formula	symmetry	method	remark	total magnetic moment per atom [μB per atom]
Pb₄Ti₃TeO₁₃	R3m	r2SCAN+U	-	0.0
Nb₄CuSi	P4/mcc	DFT-r2SCAN	-	0.0
CeIrCu	Imma	DFT-r2SCAN	-	0.3
LaZn₃Ge	Cmcm	DFT-PBEsol	-	0.0
RuSb₃O₇	C2	r2SCAN+rVV10	the magnetic order is undecided	0.1
AgMg2AlSe4	Pmn21	DFT-r2SCAN	-	0.0
CrMo₇Br₁₆Cl₈	Cm	r2SCAN+U+rVV10	-	0.0
PdCr₇N₁₆	P6̄m2	DFT-r2SCAN	the magnetic order is undecided	0.1
CaRu₄B₄	I4₁/acd	DFT-r2SCAN	-	0.0
hafnium carbodiimide	Pbcn	r2SCAN+rVV10	-	0.0
K₂SnBi	Pbcm	DFT-r2SCAN	-	0.0
Hf₄N₃	R3m	OFR2	the magnetic order is undecided	0.1
Ta₂Te	P4/nmm	DFT (LDA)	-	0.0
KRu₂P₂	I4/mmm	DFT-r2SCAN	-	0.0
TlSbTe2	R-3m	DFT-HSE06	-	0.0
BiSc16Ge15O56	R-3m	DFT-r2SCAN	the magnetic order is undecided	0.0
PbY2O2	I4/mmm	DFT-r2SCAN	-	0.0
Al₁₀Si₂O₁₉	Cmc2₁	DFT-HSE06	-	0.0
LiLa₂MoO₆	P2₁/c	r2SCAN+U	-	0.1
FeNiCuGe2	P3m1	DFT-r2SCAN	the magnetic order is undecided	0.0
Sr₃Pb₂MgO₈	Pm	DFT-r2SCAN	-	0.0
BaIr₂B₂	I4/mmm	DFT-r2SCAN	-	0.0
Sr₃ZrTi₂O₉	C2/m	DFT-HSE06	-	0.0
Cu₂ZnSiSeS₃	P1	DFT-r2SCAN	-	0.0